Calculated properties

* the reaction cyclo[CH(O)CH2CH2CHCHCH2CH2CH]* → cyclo[CCH(O)CH2CH2CHCHCH2CH2]* + H* on Ir(100): rev-vdW-DF2 (remark: this method missed its lab check; no saddle was found on the path) energy of the proposed path's top above the adsorbed reactant 0.02 eV